Task: estimate the r2SCAN+rVV10 result for the etch step *Ta + *OH + HF(g) + H2O(g) → *Ta-F + H2O(g) + H2O(g) (HF turning OH into H2O, with H2O as the proton's relay) on amorphous Ta<sub>2</sub>O<sub>5</sub> with a surface OH concentration of 4.7 × 10¹⁴ cm⁻² (at a site with one Ta that starts bonded to O at 1.88, O at 1.89, O at 1.90, O at 1.91 and O at 2.05 Å, 1.27 nm² cell) (remark: one patch of a glass that a learned potential made; the surface is metastable, as it has a lower form).
Answer: length of the new tantalum–fluorine bond in the reaction product 1.86 angstrom